Simulation summary

Formula  Space group  System  Method  Remark  γ_surf [J/m^2]
HgAl2O4  Fd-3m  (100)-oriented surface  DFT (r2SCAN)  may be polar  1.3
Ca16TiSi7O32  P1  (111)-oriented surface  DFT (r2SCAN)  -  0.9
Ni2GeO4  Fd-3m  (100) surface  DFT (r2SCAN)  -  1.6
LiTi2Ir3  P-3m1  (01-12)-oriented surface  DFT (r2SCAN)  -  2.5
Ca2CoGe2O7  P-42_1m  (101)-oriented surface  DFT (r2SCAN)  -  0.9
Ni3B  Pnma  (031) surface, no spin  r²SCAN+rVV10  -  2.9
WSi15N32  R-3  (02-21)-oriented surface  DFT (r2SCAN)  -  2.2
pyrite-type CdSe2  Pa-3  (511) surface  DFT (r2SCAN)  -  0.4
PbMo6S8 Chevrel phase  -  (11-20)-oriented surface  DFT (r2SCAN)  -  0.5
PbGe3  P-4m2  (001) surface  r²SCAN+rVV10  -  0.8
FeCo2B  Pnma  (120) surface  DFT (r2SCAN)  -  2.8
skutterudite LaRu4Sb12  -  (301)-oriented surface  DFT (r2SCAN)  -  1.1
Mg2PdCu3  R-3m  (21-31)-oriented surface  DFT (r2SCAN)  -  1.4
Nb6RuZn  P4/mmm  (001)-oriented surface  DFT (r2SCAN)  -  2.1
HfVSi  P4/nmm  (001)-oriented surface  DFT (r2SCAN)  -  2.4
Fe11Rh5  P4/mmm  (210) surface  DFT (r2SCAN)  -  2.5
h-ZrRuP  P-62m  (11-21)-oriented surface  DFT (r2SCAN)  -  1.8
SmNiP  P6_3/mmc  (10-13)-oriented surface, spin-restricted  DFT (r2SCAN)  -  1.5
LaYS3  P2_1/m  (102)-oriented surface  DFT (r2SCAN)  -  0.8
Ba8AgTa7O16N8  P4mm  (100)-oriented surface  DFT (r2SCAN)  -  0.9
Rh2SnBi  P-6m2  (11-22)-oriented surface  DFT (r2SCAN)  -  1.2
HfZrAu2Ga2  P-6m2  (10-13)-oriented surface  DFT (r2SCAN)  -  1.8
rutile HfO2  P42/mnm  (110) surface  DFT (r2SCAN)  -  1.3
Pt6Si5  P2_1/m  (115)-oriented surface  DFT (r2SCAN)  -  1.6
La27Ir17Ga  P1  (001)-oriented surface  DFT (r2SCAN)  -  0.8
HfZr5Si4  P4/m  (211) surface  DFT (r2SCAN)  -  2.0
Mg3ZrCu8  P3m1  (01-13) surface  DFT (r2SCAN)  -  1.5
Zr4PdGa  P4/mcc  (001)-oriented surface  DFT (r2SCAN)  -  1.8
Zn3Sb2  P42/nmc  (211) surface  r²SCAN+rVV10  -  0.5
Tl3PbBi  C2/m  (201)-oriented surface  r²SCAN+rVV10  -  0.5
MoRhSi  Pnma  (012)-oriented surface  DFT (r2SCAN)  -  2.5
NdFe5Ga7  Imm2  (001)-oriented surface  DFT (r2SCAN)  -  1.3